{"compound": "spinel ZnCr2S4", "space_group": "Fd-3m", "system": "spins ferromagnetic", "method": "PBE", "lattice parameter a [Å]": 10.03, "mass density [g/cc]": 3.914, "avg. NN distance r_NN [Å]": 2.370, "experimental value": "ZnCr2S4 (kalininite, spinel, Fd-3m): density 4.045 g/cm³ (natural mineral with minor Cu, V and Sb, calculated from X-ray cell); ZnCr2S4 (spinel, Fd-3m): a = 9.997 Å"}
{"compound": "ordered Cd0.25Zn0.75O", "space_group": "Pm", "system": "biaxial ε_∥ = -3%, (001) plane", "method": "PBE", "lattice parameter a [Å]": 5.288, "unit cell dimension b [Å]": 3.255, "unit-cell parameter c [Å]": 6.089, "mass density [g/cc]": 5.902, "avg. NN distance r_NN [Å]": 2.005, "shortest Cd–X distance (X in the first shell) [Å]": 2.175}
{"compound": "ZnGeN2", "space_group": "P3m1", "method": "PBE", "lattice parameter a [Å]": 3.214, "unit-cell parameter c [Å]": 5.358, "mass density [g/cc]": 5.751, "avg. NN distance r_NN [Å]": 1.893}
{"compound": "CdZn2S2Te", "space_group": "P3m1", "method": "PBEsol", "lattice parameter a [Å]": 4.043, "unit-cell parameter c [Å]": 20.16, "mass density [g/cc]": 5.061, "avg. NN distance r_NN [Å]": 2.430, "shortest Cd–X distance (X in the first shell) [Å]": 2.506, "longest Cd–neighbour distance in the first coordination sphere [Å]": 2.749}
{"compound": "NaMnAlF6", "space_group": "P321", "method": "PBE+U", "lattice parameter a [Å]": 8.927, "unit-cell parameter c [Å]": 4.889}
{"compound": "Nd2Mn3Sb3O14", "space_group": "C2/m", "method": "PBE+U", "lattice parameter a [Å]": 12.46, "unit cell dimension b [Å]": 7.446, "unit-cell parameter c [Å]": 7.355, "cell angle beta (conventional cell) [deg]": 124.2}
{"compound": "Ni2AlAs", "space_group": "Pmn21", "system": "biaxial ε_∥ = +0.8%, (001) plane", "method": "PBE", "lattice parameter a [Å]": 3.539, "unit cell dimension b [Å]": 5.436, "unit-cell parameter c [Å]": 5.677, "mass density [g/cc]": 6.669, "avg. NN distance r_NN [Å]": 2.377, "shortest Al–X distance (X in the first shell) [Å]": 2.401}
{"compound": "ordered Sn0.125Si0.375Ge0.5", "space_group": "Amm2", "system": "biaxial ε_∥ = +1.2%, (010) plane", "method": "PBE", "lattice parameter a [Å]": 4.115, "unit cell dimension b [Å]": 8.107, "unit-cell parameter c [Å]": 11.67, "mass density [g/cc]": 4.209, "avg. NN distance r_NN [Å]": 2.467, "shortest Sn–X distance (X in the first shell) [Å]": 2.604}
{"compound": "Co3Fe", "space_group": "C2/m", "system": "biaxial ε_∥ = +2.4%, (001) plane", "method": "PBEsol", "lattice parameter a [Å]": 8.368, "unit cell dimension b [Å]": 2.526, "unit-cell parameter c [Å]": 4.183, "mass density [g/cc]": 8.942, "avg. NN distance r_NN [Å]": 2.430, "shortest Co–X distance (X in the first shell) [Å]": 2.417}
{"compound": "Ir3Co7", "space_group": "P3m1", "method": "PBEsol", "lattice parameter a [Å]": 2.600, "unit-cell parameter c [Å]": 20.15, "mass density [g/cc]": 13.93, "avg. NN distance r_NN [Å]": 2.478, "shortest Co–X distance (X in the first shell) [Å]": 2.421, "longest Co–neighbour distance in the first coordination sphere [Å]": 2.600}
{"compound": "Ca2TiGeN4", "space_group": "I-4", "method": "PBEsol", "remark": "doubtful: the cell's symmetry or starting geometry may have kept it from a lower structure", "lattice parameter a [Å]": 5.374, "unit-cell parameter c [Å]": 7.587, "mass density [g/cc]": 3.891, "avg. NN distance r_NN [Å]": 2.011, "shortest Ge–X distance (X in the first shell) [Å]": 1.875, "longest Ge–neighbour distance in the first coordination sphere [Å]": 1.875}
{"compound": "Ti2Ta2Ni2B", "space_group": "I-4m2", "method": "PBE", "lattice parameter a [Å]": 8.243, "unit-cell parameter c [Å]": 11.62}